First-principles data

MgGaAlO4 [R3m, #160], (11-20) surface, 4.8-Å-thick slab
functional: SCAN
ionisation energy: 6.80 eV

Cd2SSe [P3m1], (11-20) surface, 4.3 Å film
functional: GGA-PBE
ionisation energy: 6.03 eV

PbAu2BaO4 [C2/m, #12], (010) surface, 3.8-Å-thick slab
functional: r²SCAN
ionisation energy: 5.63 eV

RbLaF4 [R-3m], (11-20) surface, 6.2 Å film
functional: PBEsol+D3(BJ)
ionisation energy: 6.67 eV

ZrPCl [P3m1, #156], freestanding sheet, 3L
functional: HSE06@PBE
remark: doubtful
ionisation energy: 4.75 eV

lithium gallium disulfide (LiGaS2) [Pna21, #33], (010) surface, 11.8-Å-thick slab
functional: optB88-vdW
ionisation energy: 6.60 eV

rutile hafnium(IV) oxide, (001) surface, 4.8-Å-thick slab
functional: LDA
ionisation energy: 5.10 eV

low quartz (silicon(IV) oxide), (0001) surface, 5.5-Å-thick slab
functional: PBE+D3(BJ)
ionisation energy: 8.32 eV
observed: SiO2 (amorphous): ionisation energy = 9.4 eV

ordered Cd0.5Zn0.5O [P3m1, #156], (11-20) surface, 13.5-Å-thick slab
functional: GGA-PBEsol
ionisation energy: 5.70 eV

InS [P63/mmc], sheet, 3 layers
functional: r2SCAN+D3(BJ)
ionisation energy: 6.24 eV

MoSeTe [R3m, #160], freestanding sheet, 1-layer-thick film
functional: PBE+D3(BJ)
remark: doubtful
ionisation energy: 4.74 eV

AlIn2P2As [Cm, #8], (010) surface, 4.1-Å-thick slab
functional: SCAN
ionisation energy: 5.72 eV

lead monoselenide (PbSe) [Cmcm, #63], freestanding sheet, 1-layer-thick film
functional: HSE06@PBE
ionisation energy: 4.76 eV

In2Cu3ScO6 [C2/m, #12], (010) surface, 9.8-Å-thick slab
functional: GGA-PBEsol
ionisation energy: 4.46 eV

ordered GaP0.25As0.75 [Cm, #8], (010) surface, 6.0-Å-thick slab
functional: GGA-PBE
ionisation energy: 5.10 eV

SnCdS2 [R3m, #160], freestanding sheet, 2L
functional: HSE06@PBE
remark: doubtful
ionisation energy: 5.65 eV